DFT-r2SCAN gives PrPt3Cd5 [Amm2] (remark: 4f levels left out) a calculated bandgap of 0.00 eV.
r2SCAN+rVV10 predicts that CsAsCl4 [P-1] has a cell volume per atom of 30.4 A^3/atom.
r2SCAN+rVV10 gives La2GdO4Cl [P4/mmm] a formation enthalpy of -3.58 eV per atom.
r2SCANh predicts that scheelite-type barium molybdate [I4_1/a] has a calculated bandgap of 5.43 eV. In the lab, BaMoO4 (I41/a) shows an optical gap of 4.47 eV (scheelite, powder, ball-milled 30 min at 850 rpm, crystallite size 27 nm, UV-Vis absorption).